Simulation summary

Task: estimate the PBEsol result for rock-salt yttrium monosulfide.
Answer: ξ0 (clean limit) 305 nm, product λ⟨ω²⟩ of EPC constant and mean square phonon frequency 230 meV², spread of SC gap Δ(k) over the FS 60 %, London penetration depth λL in the clean limit 36 nm and logarithmic average phonon frequency ω_log 15.9 meV

Task: estimate the r2SCAN result for KSnSiH (space group P3m1).
Answer: total magnetic moment per atom 0.00 μB per atom

Task: estimate the r2SCAN result for Li2CuAlAs2 (space group Ibam, No. 72).
Answer: electronic part of the relative permittivity at the r²SCAN level 9.88

Q: What does r2SCAN give for K2PtH2 (space group Fdd2, No. 43)?
A: The total magnetic moment per atom is 0.00 μB per atom.

Q: What does r2SCAN give for Dy2TiAl3 (space group R-3m, No. 166)?
A: The calculated density is 6.05 g/cm3, the energy relative to the most stable decomposition products is -22 meV atom⁻¹ and the N(EF) is 0.32 per eV per atom.

Task: estimate the HSE06 result for Zn2MoO4(TeO3) (space group P2_1, No. 4).
Answer: calculated band gap 4.80 eV

Q: What does HSE06 give for LaBiO2Se (space group Cmcm)?
A: The calculated minimum direct band gap is 2.89 eV.

Q: What does PBEsol, for the best-conducting or the mean polarisation give for ZrBeP (space group P4/nmm, No. 129) (wavelength: 633, thickness: 10)?
A: The energy ħω_pl of the lowest plasma resonance (highest-conductivity or mean polarisation) is 19.01 eV.

Q: What does r2SCAN+rVV10 give for LiCu2NbS4 (space group P-42m, No. 111)?
A: The static k value is 7.8.

Q: What does an optimally tuned hybrid (PBE-based) give for InI (indium(I) iodide) (space group Cmcm, No. 63)?
A: The tuned fraction of short-range exact exchange is 34.3 % and the quadratic spread of the Wannier function used to tune the functional is 2.82 Å².

Q: What does PBEsol give for ThB6 (space group Pm-3m)?
A: The intrinsic (phonon-limited) resistivity along the easy transport direction at 300 K is 5.76 μΩ cm, the maximum-to-minimum directional resistivity ratio is 1.00, the resistivity due to phonon scattering at 77 K, calculated with Ziman's formula is 0.76 μΩ cm, the temperature coefficient of the phonon-limited resistivity at 300 K is 0.48 % per K, the Drude scattering time τ at 300 K is 19.9 fs and the plasma frequency (PBEsol) is 6.53 eV.

Task: estimate the r2SCAN+rVV10 result for Sr3Sn3Bi (space group Cmcm, No. 63).
Answer: ΔHf -0.73 eV/atom

Task: estimate the r2SCAN+rVV10 result for Th5IrTe4 (space group C2/m, No. 12).
Answer: calculated band gap 0.00 eV

Task: estimate the r2SCAN result for IrSi2As3 (space group P2_1/m, No. 11).
Answer: ΔHf -0.20 eV/atom

Q: What does Boltzmann equation in PET-MAD, on a structure that the potential relaxed and DFT didn't give for ordered CsAs0.5P0.5 (space group P2_12_12_1, No. 19) (temperature: 300)?
A: The relative coherence contribution to the lattice thermal conductivity at 300 K (BTE, machine-learned potential) is 21 %, the four-phonon scattering fraction for heat-carrying phonons at 300 K (BTE, MLIP) is 17 % and the mean free path above which phonons carry half of the heat at 300 K (Boltzmann transport, machine-learned potential) is 6.4 nm.

Task: estimate the PBEsol with the coupling to phonons result for YRhGeH (space group P4/nmm, No. 129).
Answer: Sommerfeld coefficient 5.47 mJ/(mol K²)